First-principles data

r²SCAN+SOC predicts that O$_8$P$_2$W [C2/m] has an energy separation of the spin-split valence bands of 0.00 meV, a linear-in-k valence-band spin-splitting parameter of 0.00 eV Å, a CB spin splitting of 0.00 meV and a SOC-induced spin-splitting parameter α (conduction band) of 0.00 eV Å.
r²SCAN+SOC predicts that Au$_2$BaGeS$_2$Se$_2$ [C2] has an energy separation of the spin-split valence bands of 19 meV, a linear-in-k valence-band spin-splitting parameter of 0.29 eV Å, a CB spin splitting of 0.00 meV and a SOC-induced spin-splitting parameter α (conduction band) of 0.14 eV Å.
r²SCAN+SOC predicts that C$_{36}$H$_{30}$N$_4$ [P$\bar{1}$] has an energy separation of the spin-split valence bands of 0.00 meV, a linear-in-k valence-band spin-splitting parameter of 0.00 eV Å, a CB spin splitting of 0.00 meV and a SOC-induced spin-splitting parameter α (conduction band) of 0.00 eV Å.
r²SCAN+SOC gives Au$_2$BaS$_3$SeSi [P1] an energy separation of the spin-split valence bands of 17 meV, a linear-in-k valence-band spin-splitting parameter of 0.30 eV Å, a CB spin splitting of 7 meV and a SOC-induced spin-splitting parameter α (conduction band) of 0.21 eV Å.